| Compound | Case | Theory | Remark | Substitution energy of F for Mo (F referenced to gas-phase HF minus ½ H₂, Mo to solid Mo) [eV] | Impurity segregation energy, E(this site) − E(same site type 4.0 Å deep) [eV] |
|---|---|---|---|---|---|
| F in place of one Mo atom 0.7 Å below the stepped Mo(321) surface | F relaxes off the site | rev-vdW-DF2 | this method missed its lab check on pure metals; metastable, as the impurity lies lower away from the site | 0.06 | -3.60 |